OH-terminated amorphous SiO<sub>2</sub> (4.1 OH nm⁻²), reaction O-H* + Zr(NMe2)4 → O-Zr(NMe2)3* + HNMe2 (first ligand exchange), in-plane supercell area of 1.45 nm² by HSE06-D3(BJ)//r²SCAN+rVV10 with a ωB97M-V cluster correction (remark: r2SCAN+rVV10 missed its lab check on barriers; a higher saddle may lie on the way; a lower path may exist; one patch of a glass that a learned potential made; other bonds change too; the saddle covers only a later part of the step) → activation barrier (from the start of the path) 0.17 eV, transition-state energy (relative to the separated reactants) -2.50 eV, overall barrier (largest rise from any state to a later one, desorption included) 0.91 eV
otherwise clean GaSb(110) surface, reaction PHC(CH3)3* → PH* + H* + CH2C(CH3)2(g) (β-hydride elimination; the group's β H atom goes to a surface Sb atom that is three or more bonds from its site) at two bonded surface atoms (Ga-PHC(CH3)3 and Sb-H), A = 1.58 nm² per surface cell by HSE06-D3(BJ)//r²SCAN+rVV10 (remark: not checked against measurements; a lower path may exist) → activation barrier (from the start of the path) 2.99 eV, reverse barrier (from the adsorbed products) 0.13 eV, overall barrier (largest rise from any state to a later one, desorption included) 3.28 eV
(10-14) MgCl<sub>2</sub> surface, ligand transfer Cl* + Htfac → tfac* + HCl (tfac = trifluoroacetylacetonate), which hands tfac to a top Mg atom (originally bonded to 5 Cl), surface area of 1.56 nm² per cell by RPBE//r²SCAN+rVV10 (remark: r2SCAN+rVV10 missed its lab check on barriers; a higher saddle may lie on the way; a lower path may exist; the saddle may be that of another motion) → activation barrier (from the adsorbed state) 0.71 eV, transition-state energy (relative to the separated reactants) 0.67 eV, reverse barrier (from the adsorbed products) 0.01 eV
Ge(100)-(2×1), with one H on each dimer atom, etch step (*Ge)2(*GeH)Ge• + CH3Cl(g) → (*Ge)2(*GeH)GeCl + CH3(g) (the dangling bond taking Cl from CH3Cl), 1.28 nm² cell by HSE06-D3(BJ)//r²SCAN+rVV10 with a CCSD(T) cluster correction (remark: this method missed its lab check on barriers; semilocal DFT tends to lower or remove radicals' barriers) → activation barrier (from the adsorbed state) 0.78 eV, transition-state energy (relative to the separated reactants) 0.51 eV, reverse barrier (from the adsorbed products) 0.63 eV, overall barrier (largest rise from any state to a later one, desorption included) 0.78 eV
H-covered Si(001)-2×1, reaction SiCl4(g) + H* → SiCl3* + HCl(g) (exchange with a surface group; the two bonds swap partners) at a surface Si atom, 2.36 nm² cell by rev-vdW-DF2//r²SCAN+rVV10 (remark: not checked against measurements) → activation barrier (from the adsorbed state) 1.85 eV, transition-state energy (relative to the separated reactants) 1.55 eV, reverse barrier (from the adsorbed products) 1.37 eV, overall barrier (largest rise from any state to a later one, desorption included) 1.85 eV
bare (-111) surface of monoclinic ZrO<sub>2</sub>, reaction ZnEt2 → ZnEt* + Et* (dissociative adsorption), in-plane supercell area of 1.33 nm² by RPBE//r²SCAN+rVV10 (remark: r2SCAN+rVV10 missed its lab check on barriers; a lower path may exist; the saddle may be that of another motion) → activation barrier (from the adsorbed state) 0.38 eV, transition-state energy (relative to the separated reactants) 0.91 eV, reverse barrier 0.07 eV, overall barrier (largest rise from any state to a later one) 0.91 eV
a-SiOCN (11 at.% H, Si<sub>40</sub>O<sub>40</sub>N<sub>18</sub>C<sub>10</sub>H<sub>14</sub> supercell), reaction Si-O + HBr → Si-Br + H-O of one molecule with one Si-O bond, at the bond giving the lowest saddle point located by r²SCAN+rVV10 (remark: barely checked against measurements; the glass is a bond-switching model; probably about 0.2 eV too low, to judge by coupled cluster on molecules) → activation barrier (from the molecule's lowest state beside the bond) 0.89 eV
clean GaAs(001)-c(4×4)β, reaction GeH4(g) → GeH3* + H* (dissociative adsorption) at the two atoms of one dimer (bare As and bare As), the dimer is the middle one of its block, 1.28 nm² cell by RPBE//r²SCAN+rVV10 (remark: r2SCAN+rVV10 missed its lab check on barriers) → activation barrier (from the adsorbed state) 1.61 eV, transition-state energy (relative to the separated reactants) 1.79 eV, overall barrier (largest rise from any state to a later one) 1.79 eV
amorphous InGaZnO<sub>4</sub> surface with an OH density of 6.9 nm⁻², reaction O-WCl4* + H2O → O-WCl3(OH)* + HCl (co-reactant's ligand exchange; following O-H* + WCl5 → O-WCl4* + HCl; the grafted W is bonded to one O and one OH of the surface), A = 1.16 nm² per surface cell by RPBE//r²SCAN+rVV10 (remark: r2SCAN+rVV10 missed its lab check on barriers; a higher saddle may lie on the way; a lower path may exist; one patch of a glass that a learned potential made; the barrier may be largely the molecule's release from another site; the reference surface relaxed to a lower form; the starting fragment isn't quite the equation's) → activation barrier (from the adsorbed state) 1.27 eV, transition-state energy (relative to the separated reactants) 0.98 eV, reverse barrier (from an intermediate) -0.26 eV
chlorinated α-Al<sub>2</sub>O<sub>3</sub>(0001) with 5.1 on-top Cl and 5.1 bridging OH per nm², reaction O-H* + AlMe2(OiPr) → O-AlMe(OiPr)* + CH4 (first ligand exchange), A = 1.37 nm² per surface cell by rev-vdW-DF2//r²SCAN+rVV10 (remark: r2SCAN+rVV10 missed its lab check on barriers) → activation barrier (from the adsorbed state) 1.22 eV, transition-state energy (relative to the separated reactants) 0.08 eV, reverse barrier (from the adsorbed products) 2.23 eV, overall barrier (largest rise from any state to a later one, desorption included) 1.22 eV
(110) MgF<sub>2</sub> surface, ligand transfer F* + SnCl4 → Cl* + SnFCl3, which hands Cl to a top Mg atom (originally bonded to 5 F), surface area of 1.58 nm² per cell by RPBE//r²SCAN+rVV10 (remark: r2SCAN+rVV10 missed its lab check on barriers; a higher saddle may lie on the way; a lower path may exist; the saddle may be that of another motion) → activation barrier (from the adsorbed state) 0.68 eV, transition-state energy (relative to the separated reactants) 0.97 eV, reverse barrier (from the adsorbed products) -0.07 eV
diamond(100)-(2×1):F, one F on each dimer atom, etch step (*C)2CF2 + H(g) → (*C)CHF2 + *C• (H• breaking the C-C back bond; once the site has reacted with 1 F2), surface area of 1.01 nm² per cell by ωB97M-V//r²SCAN+rVV10 with a CCSD(T) cluster correction (remark: this method missed its lab check on barriers; semilocal DFT tends to lower or remove radicals' barriers) → activation barrier (from the adsorbed state) 1.76 eV, transition-state energy (relative to the separated reactants) 1.75 eV, reverse barrier 3.81 eV, overall barrier (largest rise from any state to a later one) 1.76 eV